First-principles data

With DFT-PBEsol, we obtain for the cesium zinc indium bromide CsZnInBr6 (space group #149) a cell volume per atom of 36.3 Å^3/atom.